Calculated properties

Crystal & Space group & Case & expt. & Method & Calculated band gap [eV] \\
\hline
HfYNO$_{2}$ & I2$_{1}$2$_{1}$2$_{1}$ & - & - & HSE & 3.6 \\
Sn$_{4}$Si$_{3}$Ge & P3m1 & - & - & HSE & 0.8 \\
Li$_{4}$CaAs$_{2}$ & C2/m & lattice fixed to that of CaLi$_{4}$P$_{2}$ & - & HSE & 1.4 \\
manganese diboride & P6/mmm & +2.4% uniaxial strain parallel to [0001] & unstrained MnB2 (P6/mmm): band gap 0 eV (a metal, no gap) & GGA-PBEsol & 0.0 \\
Mo$_{2}$As$_{2}$P & Imm2 & 30% unlike-species pairs, Imm2 ordering & - & HISS & 0.0 \\
Ga5Al3Se7S & P3m1 & at 1.5 GPa & - & DFT-LDA & 0.8 \\
C$_{10}$H$_{10}$Cl$_{2}$CdN$_{6}$O$_{2}$ & P-1 & (001)-plane biaxial strain: +2.4%, cell clamped out of plane & - & DFT-LDA & 2.4 \\
zirconium monotelluride & P6$_{3}$/mmc & lattice fixed to that of TiTe & - & r²SCAN & 0.0 \\